According to DFT-LDA, the (10-10) surface of Y2Ni3Cu in P63/mmc (8.8 Å film) has a mean density of states in a window of roughly ±0.2 eV centred on E_F of 0.723 states/eV per atom.

At the mBEEF level, a thin (110)-oriented layer of La₃AuZn₂ (around 8 Å in thickness) shows a mean density of states in a window of roughly ±0.2 eV centred on E_F of 1.003 states/eV per atom.

At the HSE06 hybrid DFT level, MnP-type platinum monogermanide in Pnma shows a mean density of states in a window of roughly ±0.2 eV centred on E_F of 0.213 states/eV per atom.

At the DFT (PBEsol) level, a (100) slab of SrRuIrGa₂ in I-4m2 (6.4 Å thick film) shows a mean density of states in a window of roughly ±0.2 eV centred on E_F of 0.885 states/eV per atom.

According to DFT (PBEsol), a thin (110)-oriented layer of Ta₄VMo (approximately 9 Å thick, with Nb on the outermost V sites) has a mean density of states in a window of roughly ±0.2 eV centred on E_F of 1.075 states/eV per atom.

At the OFR2 level, MgSn₂Sb₂ in Cmc2₁ (remark: doubtful) shows a mean density of states in a window of roughly ±0.2 eV centred on E_F of 0.169 states/eV per atom.

According to DFT (PBEsol), a (10-10) slab of DyAgSi in P-62m (6.0 Å thick film) (remark: doubtful: the average over energy may be far from the value at the Fermi level itself, and can even change the other way) has a mean density of states in a window of roughly ±0.2 eV centred on E_F of 2.655 states/eV per atom.

According to DFT (PBEsol), Fe2Pt4Ni3 in C2/m has a mean density of states in a window of roughly ±0.2 eV centred on E_F of 1.074 states/eV per atom, a spin polarisation in the vicinity of the Fermi level of -44.71 %, a G_H of 100.2 GPa, a Hill Young's modulus E_H of 264.1 GPa, a largest local spin magnetic moment μ_spin of 3.006 Bohr magnetons and a Hill-averaged Poisson ratio of 0.318.